First-principles data

Task: estimate the RPBE//rev-vdW-DF2 result for PH3* → PH2* + H* on Ru(0001) (remark: the saddle is mainly another motion than the bond's breaking).
Answer: E_a from the adsorbed reactant 0.10 eV and transition-state energy referenced to the vapor-phase reactant -0.96 eV

Task: estimate the RPBE//rev-vdW-DF2 result for the reaction Ni(iPr-amd)2* → Ni(CH3CH(CH2)NC(CH3)NCH(CH3)CH3)(iPr-amd)* + H* on Al/Ni-terminated NiAl(110) precovered with 8.5 H per nm² (1.64 nm² cell, iPr-amd: N,N'-diisopropylacetamidinate) (remark: the reactant is unbound in this method, so this means little).
Answer: E_a from the adsorbed reactant 1.25 eV